[r²SCAN+U] Ba2YCrO6 (space group Fm-3m): Vzz(Ba) = -2.37 ×10²¹ V/m², asymmetry parameter η of the Ba EFG tensor = 0.00, unsigned quadrupole coupling constant (QCC) of Ba = 13.5 MHz, highest zero-field quadrupole resonance frequency of the Ba nuclei = 6.75 MHz, Vzz(Y) = -0.59 ×10²¹ V/m², asymmetry parameter η of the Y EFG tensor = 0.00
[r2SCAN meta-GGA] NaBa3Eu3Si6O20 (space group Ama2): electron effective mass along c = 42 m₀
[r²SCAN+rVV10] KBiGe2Cl8 (space group P-1): atomic volume = 29.4 Å³/atom
[r2SCAN meta-GGA] Y3ZrO (space group Pm-3m): N(EF) = 0.73 per eV per atom
[HSE06 hybrid DFT] CsSmSnS3 (space group P21/m) (remark: 4f levels left out): theoretical energy gap = 1.76 eV
[r2SCAN meta-GGA] SrZnGaGe2 (space group I-4m2): unsigned quadrupole coupling constant (QCC) of Zn = 2.94 MHz, highest zero-field quadrupole resonance frequency of the Zn nuclei = 0.881 MHz, Vzz(Ga) = -5.58 ×10²¹ V/m², asymmetry parameter η of the Ga EFG tensor = 0.00, unsigned quadrupole coupling constant (QCC) of Ga = 23.1 MHz, highest zero-field quadrupole resonance frequency of the Ga nuclei = 11.5 MHz
[HSE06 hybrid DFT] Ce3CdAlS7 (space group P6_3): theoretical direct gap Eg^dir = 3.38 eV
[r2SCAN meta-GGA] Y3PdSn2 (space group Pnma): atomic volume = 26.4 Å³/atom